First-principles data

## the reaction MoO2(acac)2* → MoO2(acac)* + acac* on Mo(110) precovered with 9.1 O per nm², 1.75 nm² cell, acac: acetylacetonate
harmonic transition-state theory on r2SCAN+rVV10//rev-vdW-DF2 results
remark: the same calculation in rev-vdW-DF2 missed its lab check on clean surfaces' barriers; the barrier may be too high, as the path starts above the reactants' lowest state; DFT didn't follow the whole path; may be too fast, as any rise to the separated fragments isn't counted
log10 of the forward rate constant in s⁻¹ (200 °C): 1.5
log10 of the forward rate constant in s⁻¹ (300 °C): 3.8
log10 of the forward rate constant in s⁻¹ (400 °C): 5.4
log10 of the reaction probability per collision from the gas (300 °C, if the layer doesn't block it): 0.0

## surface reaction SiH3CH3* → SiH2CH3* + H* over NiSi(111) (Ni/Si termination) at a Me-amd coverage of 1.9 per nm², 1.54 nm² cell, Me-amd: N,N'-dimethylacetamidinate
harmonic transition-state theory on r2SCAN+rVV10//rev-vdW-DF2 results
remark: the same calculation in rev-vdW-DF2 missed its lab check on clean surfaces' barriers; the search may have missed a lower arrangement of the layer
log10 of the forward rate constant in s⁻¹ (200 °C): 6.9
log10 of the forward rate constant in s⁻¹ (300 °C): 7.7
log10 of the forward rate constant in s⁻¹ (400 °C): 8.3
log10 of the reaction probability per collision from the gas (300 °C, if the layer doesn't block it): -4.3